First-principles data

When Sn4Mn6SmGe2 (space group P6/mmm, #191) is calculated with DFT-r2SCAN, the E_f is -0.25 eV/atom.

When Mg8Dy3 (space group R-3m, #166) is calculated with r2SCAN+rVV10, the E_f is -0.07 eV/atom.

When FeMn3Sc2 (space group Cmcm, #63) is calculated with DFT-r2SCAN, the E_f is -0.07 eV/atom.

We ran DFT-r2SCAN on TiCuKSe3 (space group Cmcm, #63) and found that its E_f is -1.13 eV/atom.